r2SCAN meta-GGA predicts that InAlSn (F-43m) has a colour parameter L* of 94, a CIE a* of -3, a b* (CIELAB color) of 17 and a CIELAB chroma of 17.
r2SCAN meta-GGA gives orthorhombic Au2K8OSe (Cmmm) a colour parameter L* of 49, a CIE a* of -11, a b* (CIELAB color) of -8 and a CIELAB chroma of 13.
r2SCAN meta-GGA gives orthorhombic Ga2Nb4N (Pbam) a colour parameter L* of 78, a CIE a* of 0.00, a b* (CIELAB color) of 1 and a CIELAB chroma of 1.
r2SCAN meta-GGA predicts that monoclinic Re3Pr2B6 (C2/c) has a colour parameter L* of 75, a CIE a* of 1, a b* (CIELAB color) of 2 and a CIELAB chroma of 3.
r2SCAN meta-GGA gives orthorhombic AlCo2 (Cmcm) a colour parameter L* of 76, a CIE a* of 0.00, a b* (CIELAB color) of 5 and a CIELAB chroma of 5.
r2SCAN meta-GGA predicts that orthorhombic Al3CuRh4 (Pmmm) has a colour parameter L* of 79, a CIE a* of -1, a b* (CIELAB color) of 4 and a CIELAB chroma of 4.
r2SCAN meta-GGA gives Sc3Ni7Ga2 (R-3m) a colour parameter L* of 79, a CIE a* of 2, a b* (CIELAB color) of 4 and a CIELAB chroma of 4.
r2SCAN meta-GGA gives orthorhombic PtPdScY (Amm2) a colour parameter L* of 75, a CIE a* of 1, a b* (CIELAB color) of 4 and a CIELAB chroma of 4.
r2SCAN meta-GGA predicts that hexagonal In2Ag3Ca (P63/mmc) has a colour parameter L* of 87, a CIE a* of -1, a b* (CIELAB color) of -3 and a CIELAB chroma of 3.
r2SCAN meta-GGA gives HfNiCu4 (F-43m) a colour parameter L* of 83, a CIE a* of -5, a b* (CIELAB color) of 18 and a CIELAB chroma of 19.
r2SCAN meta-GGA predicts that orthorhombic Ru3ZrY2 (Cmmm) has a colour parameter L* of 73, a CIE a* of 3, a b* (CIELAB color) of 8 and a CIELAB chroma of 9.
r2SCAN meta-GGA gives Sc3RuC4 (Immm) a colour parameter L* of 72, a CIE a* of 1, a b* (CIELAB color) of 0.00 and a CIELAB chroma of 1.
r2SCAN meta-GGA predicts that monoclinic Y4AsP2S (P2/m) has a colour parameter L* of 61, a CIE a* of -1, a b* (CIELAB color) of -4 and a CIELAB chroma of 5.
r2SCAN meta-GGA gives monoclinic AuCu2Mg8 (C2/m) a colour parameter L* of 92, a CIE a* of 2, a b* (CIELAB color) of 1 and a CIELAB chroma of 2.
r2SCAN meta-GGA predicts that tetragonal PdZrHf2 (P4/mmm) has a colour parameter L* of 83, a CIE a* of 1, a b* (CIELAB color) of 7 and a CIELAB chroma of 7.
r2SCAN meta-GGA predicts that tetragonal Au3MoTi4 (P4/mmm) has a colour parameter L* of 79, a CIE a* of -3, a b* (CIELAB color) of 5 and a CIELAB chroma of 6.
r2SCAN meta-GGA gives tetragonal RuWV2 (P4/mmm) a colour parameter L* of 83, a CIE a* of 0.00, a b* (CIELAB color) of 2 and a CIELAB chroma of 2.
r2SCAN meta-GGA predicts that orthorhombic SnNiS (Pca21) has a colour parameter L* of 78, a CIE a* of 0.00, a b* (CIELAB color) of 3 and a CIELAB chroma of 3.
r2SCAN meta-GGA gives Ti4Mn3Ga (Pmmm) a colour parameter L* of 73, a CIE a* of 2, a b* (CIELAB color) of -2 and a CIELAB chroma of 3.
r2SCAN meta-GGA gives SrCuZn6 (P4/mmm) a colour parameter L* of 91, a CIE a* of 2, a b* (CIELAB color) of 1 and a CIELAB chroma of 2.
r2SCAN meta-GGA gives trigonal Sn4Pd9La2 (P-3m1) a colour parameter L* of 74, a CIE a* of 9, a b* (CIELAB color) of 9 and a CIELAB chroma of 13.
r2SCAN meta-GGA gives hexagonal Ni3Zr2Ge (P63/mmc) a colour parameter L* of 80, a CIE a* of 0.00, a b* (CIELAB color) of 3 and a CIELAB chroma of 3.
r2SCAN meta-GGA gives orthorhombic Ga3NiBa (Cmcm) a colour parameter L* of 79, a CIE a* of 3, a b* (CIELAB color) of 7 and a CIELAB chroma of 8.
r2SCAN meta-GGA predicts that monoclinic Au4Sr (C2/m) has a colour parameter L* of 79, a CIE a* of 1, a b* (CIELAB color) of 4 and a CIELAB chroma of 4.
r2SCAN meta-GGA gives tetragonal ordered YNbGe0.5Si0.5 (P4mm) a colour parameter L* of 75, a CIE a* of 0.00, a b* (CIELAB color) of -5 and a CIELAB chroma of 5.
r2SCAN meta-GGA predicts that SrAg5Ge2 (Immm) has a colour parameter L* of 78, a CIE a* of 2, a b* (CIELAB color) of 10 and a CIELAB chroma of 11.
r2SCAN meta-GGA gives lukkulaisvaaraite (Pd14Ag2Te9) a colour parameter L* of 80, a CIE a* of 1, a b* (CIELAB color) of 9 and a CIELAB chroma of 9.
r2SCAN meta-GGA predicts that tetragonal CuPdLaSi2 (I-4m2) has a colour parameter L* of 72, a CIE a* of 0.00, a b* (CIELAB color) of 2 and a CIELAB chroma of 2.
r2SCAN meta-GGA predicts that LaYPd2 (Amm2) has a colour parameter L* of 75, a CIE a* of 1, a b* (CIELAB color) of 7 and a CIELAB chroma of 7.
r2SCAN+rVV10 predicts that monoclinic BiPd6Ba2Te (C2/m) has a colour parameter L* of 76, a CIE a* of -2, a b* (CIELAB color) of 2 and a CIELAB chroma of 3.
r2SCAN meta-GGA predicts that Rh4Zn3In (R-3m) has a colour parameter L* of 77, a CIE a* of -3, a b* (CIELAB color) of 0.00 and a CIELAB chroma of 3.
r2SCAN meta-GGA gives tetragonal Zn4AgY5 (P4/mmm) a colour parameter L* of 75, a CIE a* of -1, a b* (CIELAB color) of 2 and a CIELAB chroma of 2.